Computed values

Crystal  Symmetry  Case  Theory  Remark  Result
hcp Co  P63/mmc  C migration by the interstitial mechanism, path: the lowest for long-range travel within one plane  GGA-PBEsol  the same calculation in RPBE missed its lab check  lowest eigenvalue of the saddle-point elastic dipole tensor relative to the orientation-averaged ground state (positive for lattice expansion) -7.3 eV; intermediate principal value of the saddle-point elastic dipole tensor relative to the orientation-averaged ground state (positive = expansive) 2.0 eV; highest principal value of the activation elastic dipole tensor (saddle point minus orientation-averaged ground state, positive for expansion) 11.8 eV
Zr-doped anatase TiO₂ (1 Zr replacing Ti per 8 f.u.)  -  film orientation: (101), biaxial strain: 0%, space group: P4̄2m, axes: ideal anatase cell  r2SCAN+rVV10  not checked against measurements  cell length a 3.801 Å; lattice constant b 3.801 Å; lattice parameter c 9.701 Å; cell volume per formula unit 35.05 Å^3
BPSG with an atomic ratio B:P:Si = 3:2:14 (modeled as Si₂₈B₆P₄O₇₅)  -  reaction P=O + HF → P(F)-OH of one molecule with one P=O bond, at one 1.45 Å bond picked as typical, with the attacked P bonded to O at 1.45, O at 1.57, O at 1.57 and O at 1.58 Å, and the double bond's O to P at 1.45 Å, the 2nd of 2 such  transition-state theory on r2SCAN+rVV10  not checked against measurements; the glass is a bond-switching model; no tunnelling or back reaction  log₁₀ A (pre-exponential factor A in s⁻¹, with zero-point correction, 900 °C) 12.3
decomposition of surface-bound BCl₃ to surface-bound BCl₂ and chlorine adatom on Mo(111)  -  -  rev-vdW-DF2  this method missed its lab check  forward activation barrier from the adsorbed reactant 0.05 eV; apparent activation barrier, referenced to the gas-phase reactant -2.53 eV
uncovered (111) face of copper  -  Br atom (bonded to 3 Cu of the surface) of reacted HBr (split into Br (on Cu) and H (on Cu)), coverage 1.14 × 10¹⁴ cm⁻²  r2SCAN ΔSCF on r2SCAN+rVV10 geometries  other products may be lower  Br 3d5/2 XPS peak position on a Fermi-referenced binding-energy scale calibrated with one measured line 68.72 eV
gas-phase dissociation Ta(OEt)4 → Ta(OEt)3 + OEt  -  -  PBE0-D3(BJ)//ωB97X-D3(BJ)  not checked against measurements; a structure keeps a stray imaginary mode  dissociation energy at 0 K 3.75 eV
TiB₂  P6/mmm, hexagonal  diffusion of interstitial Si  optB86b-vdW on r2SCAN geometries  not checked against measurements; may not be converged with the cell's size  highest saddle-point energy along the Si diffusion path relative to bulk Si 11.25 eV
gas-phase reaction GaCl2 → GaCl + Cl  -  -  a collision-limit estimate on r2SCAN-D4//PBE0-D3(BJ)  not checked against measurements  log10 of an upper bound on the high-pressure rate constant in s⁻¹ at 200 °C -8.8; log10 of an upper bound on the high-pressure rate constant in s⁻¹ at 300 °C -4.6; log10 of an upper bound on the high-pressure rate constant in s⁻¹ at 400 °C -1.6